Simulation summary

## NbWMo in P3m1, Ag substituting for Mo, 25% Ag doping
PBE results
density of states within about 0.4 eV of the Fermi level: 0.733 states/eV per atom